DFT results

Calculations on ThCr2Si2-type SrPd2Sb2 (I4/mmm, tetragonal) with DFT (r2SCAN) yield a shear modulus of 14 GPa and a Young's modulus of 40 GPa.
Calculations on Li4ZnN2 (Immm, orthorhombic) (no spin) with DFT (r2SCAN) yield a shear modulus of 24 GPa and a Young's modulus of 63 GPa.
Calculations on Ni4CoFe4S8 (F-43m, cubic) with DFT (PBE) yield a shear modulus of 58 GPa and a Young's modulus of 150 GPa.
Calculations on TaB (I41/amd) with DFT (PBE) yield a shear modulus of 200.8 GPa and a Young's modulus of 489 GPa.
With DFT (r2SCAN), we obtain for cubic perovskite RbPbF3 (Pm-3m) a shear modulus of 16 GPa and a Young's modulus of 43 GPa.
Calculations on GdPdAl (P-62m) with DFT (r2SCAN) yield a shear modulus of 34.9 GPa and a Young's modulus of 94 GPa.
Calculations on GdAg3 (Pm-3m, cubic) with DFT (r2SCAN) yield a shear modulus of 17 GPa and a Young's modulus of 48 GPa.
With DFT (PBE), we obtain for ErPt2Si (Pnma, orthorhombic) a shear modulus of 57.3 GPa and a Young's modulus of 153 GPa.
With DFT (r2SCAN), we obtain for Ti3Te (Pm-3n, cubic) (no spin) a shear modulus of 22 GPa and a Young's modulus of 63 GPa.
Calculations on UO2(OH) (I4/m) with r²SCAN+U yield a shear modulus of 37.2 GPa and a Young's modulus of 89.3 GPa.
Calculations on spinel MgSc2Se4 (Fd-3m) with DFT (r2SCAN) yield a shear modulus of 24 GPa and a Young's modulus of 63 GPa.
With DFT (r2SCAN), we obtain for ScBeSi (P-6m2, hexagonal) a shear modulus of 93 GPa and a Young's modulus of 215 GPa.